Computed values

With RPA@r2SCAN, we obtain for TiMnRhGe (F-43m) a formation energy per atom of -0.61 eV/atom. With MS0, we obtain for ordered CdS0.25Te0.75 (Pmm2) (remark: doubtful: it includes the strain energy of another functional's geometry) a formation energy per atom of -0.49 eV/atom. Calculations on Be5MgS4Te2 (P3m1) with MACE-MPA-0 (machine-learned potential) yield a formation energy per atom of -0.77 eV/atom. Calculations on WCu2In (P4/mmm) with PBEsol yield a formation energy per atom of 0.29 eV/atom. With PET-OMat-S (machine-learned potential), we obtain for ordered W0.75Mo0.25 (R-3m) a formation energy per atom of -0.01 eV/atom. Calculations on CaYSbS (R3m) with r2SCAN yield a formation energy per atom of -1.80 eV/atom. With MS-PBEl, we obtain for HfWSe2Te2 (P3m1) (remark: doubtful: it includes the strain energy of another functional's geometry) a formation energy per atom of -0.53 eV/atom. Calculations on Bi4S4Br2ICl (Fmm2) with SCAN+rVV10 yield a formation energy per atom of -0.58 eV/atom. Calculations on BaSrCd4Ag2Zn2 (Amm2) with r2SCAN yield a formation energy per atom of -0.25 eV/atom. Calculations on ZrWGe2Si2 (P4mm) with WC (remark: doubtful: it includes the strain energy of another functional's geometry) yield a formation energy per atom of -0.33 eV/atom. With PBEsol, we obtain for CdHg3STe3 (R3m) a formation energy per atom of -0.20 eV/atom. Calculations on SrCu2Al3 (P6/mmm) with HSE06 yield a formation energy per atom of -0.30 eV/atom. Calculations on Zr3SSe5 (P31m) with PET-OMAD-S+D3(BJ) (machine-learned potential) yield a formation energy per atom of -1.38 eV/atom. Calculations on Rb2SnCl2I4 (C2/m) with r2SCAN yield a formation energy per atom of -1.36 eV/atom. With RPA@r2SCAN, we obtain for TiAg2 (P6/mmm) a formation energy per atom of 0.12 eV/atom. With HSE06, we obtain for BaCu3In (I4mm) a formation energy per atom of -0.07 eV/atom. With r2SCAN, we obtain for MgBeSe2 (Cm) a formation energy per atom of -1.15 eV/atom. With HSE06, we obtain for Ni5In (Cmmm) (remark: doubtful: it relaxed to a cell whose proportions differ from the given one's by over 8%) a formation energy per atom of -0.09 eV/atom. With MACE-MPA-0 (machine-learned potential), we obtain for HgCdSTe (R3m) a formation energy per atom of -0.32 eV/atom. With HSE06, we obtain for SbTe5 (P2/m) a formation energy per atom of 0.03 eV/atom. Calculations on W4Rh (I4/m) with LDA (remark: doubtful: it includes the strain energy of another functional's geometry) yield a formation energy per atom of 0.16 eV/atom. With MS2, we obtain for In2TeSeH2 (P-6m2) (remark: doubtful: it includes the strain energy of another functional's geometry) a formation energy per atom of 0.18 eV/atom. With PBEsol, we obtain for AlIn5SbAs5 (P1) a formation energy per atom of -0.06 eV/atom. With MS-PBEl, we obtain for Ti2PtAl3 (P3m1) a formation energy per atom of -0.37 eV/atom.